According to r2SCAN meta-GGA, tetragonal GeVO4 (I41/amd) (remark: the magnetic order is undecided) has a largest atomic magnetic moment of 0.89 μ_B, a net magnetization of 0.19 T and an energy of the lowest non-ferromagnetic order relative to the ferromagnetic state of 0.0 meV per magnetic atom.
According to HSEsol, triclinic Ag2HgSnTeS3 (P1) has a calculated smallest direct gap of 0.90 eV, a mass per unit volume of 6.09 g/cm3 and a formation energy ΔEcp relative to the most competing phases of 27 meV/atom.
At the r²SCAN, from the optical spectrum level, tetragonal Y3Ge2 (P4/mbm) shows a Drude plasma energy ħω_p of 2.71 eV.
At the HSE06 hybrid DFT level, olivine-type Mg2SnSe4 shows a smallest vertical energy difference, up to 5 eV, between the electron band and the next band near the conduction band edge in HSE06 of 0.06 eV.
According to r2SCAN meta-GGA, a tetragonal RhZn4(101) slab (I4/m) has a surface formation energy of 1.4 J/m^2.
According to DFT (PBEsol), hexagonal Ba5Nb3O13 (P63/m) has a total magnetic moment per atom of 0.0 μB per atom.
At the r²SCAN+DMFT at 600 K with a fixed double counting, paramagnetic, with an assumed rate for phonons level, tetragonal MnCoGa (I4mm) shows a dc resistivity ρ at T = 600 K (DMFT) of 164 μΩ·cm and a thermopower at 600 K from DMFT of -15.6 uV/K.
At the a calculation of effective masses (r²SCAN on HSE06's structure, without spin-orbit coupling) level, orthorhombic Cu3TaTe2Se2 (Cmm2) shows an average effective mass of holes of 0.59 mₑ, a minimum eigenvalue of the hole effective-mass tensor of 0.45 mₑ, an effective hole mass mh* along the direction of largest mass of 0.88 mₑ, a hole DOS mass of 0.59 mₑ, a splitting between the top two valence bands at the VBM of 0.08 eV and a closest approach in energy of the top valence band to the next lower band around the VBM of 0.00 eV.
According to an optimally tuned hybrid with spin-orbit coupling, tetragonal Cu2WTe4 (I-42m) has a calculated bandgap energy of 1.0 eV.
At the r²SCAN+rVV10 level, Mg3Ni2Hg2 (Cmmm) shows a total magnetic moment per atom of 0.0 μB per atom.
According to derived from AMSET without the carriers' screening of phonons (r²SCAN's bands fitted to HSE06's, with spin-orbit coupling), and from the phonons' Boltzmann equation (r²SCAN+rVV10), tetragonal CuGa2AsTe2 (I-4m2) has a maximum figure of merit zT under electron doping at 300 K based on the computed lattice thermal conductivity of 0.0351.
According to r2SCAN meta-GGA, hexagonal CoIr (P-6m2) has a formation energy of 0.0 eV per atom.
At the the Boltzmann equation for a metal (r²SCAN, scaled by Ziman's formula, with PBEsol's spin-orbit correction) level, cubic TaNb12In3 (Fm-3) (spin-orbit: if heavy) shows a r2SCAN Ziman electron-phonon resistivity at 77 K, SOC-corrected where applicable of 26.37 μΩ·cm.
According to HSE06 hybrid DFT, orthorhombic NaAl5Ti2O12 (Pba2) has a calculated smallest direct gap of 4.21 eV, a mass per unit volume of 3.64 g/cm3 and a formation energy ΔEcp relative to the most competing phases of 33 meV/atom. Experiment gives NaAl5Ti2O12 (Pbam) a density of 3.6 g/cm³ (single crystal, X-ray density, Weissenberg X-ray diffraction).
At the HSE06 with independent particles, at long wavelengths level, MgCdO2 (R-3m) shows a Δn(ω→0) (IPA on HSE06 bands) of 0.069 and a static refractive index (HSE06, independent-particle approximation) of 1.94.
At the r2SCAN meta-GGA level, monoclinic Gd6C3Cl5 (C2/m) shows a formation energy of -1.6 eV per atom.